Computed values

FeNiSi2 in P4/mmm by LDA -> N(E) within ~0.2 eV of E_F 0.727 states/eV per atom, average Fermi velocity 3.067 10⁵ m/s, spin polarisation near the Fermi level 2.58 %, largest local magnetic moment (spin contribution) 0.382 μB
Cd₃Sn₃Se₅Te in P3m1, #156 by r²SCAN -> direction-averaged hole mass m_h (harmonic mean) 0.743 m_e
Hf₂RuPd in Fm3̄m, #225 by r²SCAN -> N(E) within ~0.2 eV of E_F 0.671 states/eV per atom, average Fermi velocity 4.882 10⁵ m/s
ZrHfS₃Te in P3m1, #156, ε_biax = -1% in the (0001) plane by r2SCAN+rVV10 -> lowest optical phonon frequency at Γ (imaginary shown as negative) 17.89 cm-1